| Compound | Symmetry | Case | Theory | Remark | Result |
|---|---|---|---|---|---|
| TiCoNiCu | P4mm, #99 | - | r2SCAN | - | D(E) averaged from about 0.2 eV below to about 0.2 eV above EF 0.334 states/eV per atom; ⟨vF⟩ 3.809 10⁵ m/s; spin polarisation near the Fermi level 0.71 %; largest single-site spin moment (m_max) 1.152 μB |
| ZrIn2Al | I4/mmm, #139 | - | r2SCAN | - | D(E) averaged from about 0.2 eV below to about 0.2 eV above EF 0.319 states/eV per atom; ⟨vF⟩ 6.846 10⁵ m/s |
| YPd2ZnGa2 | P-3m1, #164 | (11-20) surface, t_film = 6.4 Å | r2SCAN | doubtful | D(E) averaged from about 0.2 eV below to about 0.2 eV above EF 0.515 states/eV per atom |
| Sc4Pd2AgIn | R-3m, #166 | - | rev-vdW-DF2 | - | D(E) averaged from about 0.2 eV below to about 0.2 eV above EF 0.691 states/eV per atom |
| LaIrIn2 | Cmcm | - | LDA | - | D(E) averaged from about 0.2 eV below to about 0.2 eV above EF 0.526 states/eV per atom |
| Sc6Rh5Ge | Immm, #71 | (001) surface, t_film = 13.7 Å | HSE06 | - | D(E) averaged from about 0.2 eV below to about 0.2 eV above EF 0.409 states/eV per atom |
| Nb4W3 | R-3m, #166 | (0001) surface, t_film = 13.0 Å | WC | - | D(E) averaged from about 0.2 eV below to about 0.2 eV above EF 0.805 states/eV per atom |
| Nb7Mo | I4/mmm, #139 | (100) surface, t_film = 11.5 Å | optB88-vdW | - | D(E) averaged from about 0.2 eV below to about 0.2 eV above EF 1.136 states/eV per atom |
| Rh2Pd7 | P-31m, #162 | (10-10) surface, t_film = 12.3 Å | HSE06 | - | D(E) averaged from about 0.2 eV below to about 0.2 eV above EF 1.074 states/eV per atom |
| MoIr | P4/mmm, #123 | (110) surface, t_film = 9.7 Å | SCAN+rVV10 | - | D(E) averaged from about 0.2 eV below to about 0.2 eV above EF 0.825 states/eV per atom |
| CaMgLa2 | P4/mmm, #123 | (110) surface, t_film = 5.7 Å | WC | doubtful | D(E) averaged from about 0.2 eV below to about 0.2 eV above EF 1.269 states/eV per atom |
| MgLaAu2Zn2 | P-3m1, #164 | (11-20) surface, t_film = 8.9 Å | AM05 | - | D(E) averaged from about 0.2 eV below to about 0.2 eV above EF 0.583 states/eV per atom |
| Sc5SiSe4 | I4/m | - | HSE06 | - | D(E) averaged from about 0.2 eV below to about 0.2 eV above EF 0.401 states/eV per atom |
| Rb2CoF4 | I4/mmm, #139 | (001) surface, t_film = 20.5 Å | BLYP | - | D(E) averaged from about 0.2 eV below to about 0.2 eV above EF 0.798 states/eV per atom; spin polarisation near the Fermi level -100 %; largest single-site spin moment (m_max) 2.640 μB |
| IrCu8 | I4/mmm, #139 | - | PBEsol | - | D(E) averaged from about 0.2 eV below to about 0.2 eV above EF 0.467 states/eV per atom |
| Sr2MgAg | P4/mmm | - | HSE06 | - | D(E) averaged from about 0.2 eV below to about 0.2 eV above EF 0.760 states/eV per atom |